## (0001)-oriented Fe3Mn4Mo surface (R-3m, no. 166)
DFT-r2SCAN results
surface energy σ: 2.1 J/m2

## Au2Mn2O5 (P2/c, no. 13)
r2SCAN+U results
remark: the magnetic order is undecided
total magnetic moment per atom: 0.0 μB/atom

## Na2RuSbO6 (R-3)
DFT-r2SCAN results
formation enthalpy: -1.6 eV atom⁻¹

## MnLiF4 (P21/c, no. 14)
DFT-HSE06 results
largest site-resolved magnetic moment: 3.25 Bohr magnetons
μ_0M_s: 0.00 T
energetic preference for ferromagnetism over the lowest-lying alternative ordering: -3 meV per magnetic atom